Zr5Al3N (P6_3/mcm, No. 193), (10-10)-oriented surface by the study of adsorption in HSE06 (starting from r2SCAN's structures) → adsorption energy of H by HSE06 -0.807 eV
AgS2 (Pa-3) by HSE → calculated band gap 0.00 eV